stannite CuZn2GaS4
functional: HSE06 hybrid DFT
calculated band-gap energy: 2.6 eV